{"formula": "La3YBi3Sb", "sg": "Amm2", "xc": "DFT-HSE06", "remark": "doubtful: it includes the strain energy of another functional's geometry", "energy of mixing from La3YSb4 and La3YBi4 in the Cmmm structure [meV/atom]": 2.191}